First-principles data

ZrNi4B4 [P42/nmc]; r2SCAN; Zr 4d PDOS at EF (states/eV/Zr atom) 0.71; Ni 3d PDOS at EF (states/eV/Ni atom) 0.54; B 2p PDOS at EF (states/eV/B atom) 0.26
Na2PuBr6 [Pnnm]; r²SCAN+rVV10 shifted to the HSE06 gap; n (E ∥ a, λ = 589 nm) 1.95; refractive index at 589 nm for light polarized along b 2.08; RI at 589 nm (along c) 1.94
Y2NiRh [P21/m]; r2SCAN; minimum nickel–rhodium bond distance d_min 2.58 angstrom; minimum yttrium–nickel bond distance d_min 2.87 angstrom
ZrAg2 [P6/mmm]; r2SCAN; main component Vzz of the EFG tensor at Zr 5.73 ×10²¹ V/m²; electric field gradient asymmetry η at the zirconium nucleus 0.00; abs(CQ) for Zr 24.4 MHz; highest nuclear quadrupole resonance frequency of zirconium 7.31 MHz; main component Vzz of the EFG tensor at Ag 7.69 ×10²¹ V/m²; electric field gradient asymmetry η at the silver nucleus 0.00
Pd6GaSe2 [I4mm]; r2SCAN; shear modulus 29.8 GPa; E 82.3 GPa; negative ratio of transverse to axial strain 0.38; density ρ 9.38 g cm⁻³; K 117 GPa; universal anisotropy index (5G_V/GR + KV/KR − 6) 0.44
C22H22CoN4O6 [P-1]; r²SCAN+rVV10 shifted to the HSE06 gap; refractive index in the long-wavelength limit 1.74; electronic dielectric constant 3.02; 589 nm refractive index 1.79; optical anisotropy Δn in the long-wavelength limit 0.372; birefringence (λ = 589 nm) 0.443; Abbe coefficient 18
NiB [I41/amd]; r2SCAN; interband part of Im ε(ω) at a photon energy of 0.5 eV 75; interband part of Im ε(ω) at a photon energy of 0.75 eV 23; interband part of Im ε(ω) at a photon energy of 1 eV 21; interband part of Im ε(ω) at a photon energy of 1.25 eV 24; interband part of Im ε(ω) at a photon energy of 1.5 eV 22; interband part of Im ε(ω) at a photon energy of 2 eV 20
K4HgF6 [R-3c]; r2SCAN; minimum mercury–fluorine bond distance d_min 2.30 angstrom; minimum potassium–fluorine bond distance d_min 2.62 angstrom